DFT results

| Formula | Symmetry | Method | Result |
|---|---|---|---|
| Ti4InC2Te | P-6m2, no. 187 | DFT (r2SCAN) | mean Bader charge (Ti) 1.50 e; mean Bader charge (In) -0.82 e; mean Bader charge (C) -2.12 e; mean Bader charge (Te) -0.95 e |
| Sr2MgIrO6 | Fm-3m, no. 225 | DFT (r2SCAN) | mean Bader charge (Sr) 1.64 e; mean Bader charge (Mg) 1.77 e; mean Bader charge (Ir) 2.29 e; mean Bader charge (O) -1.22 e |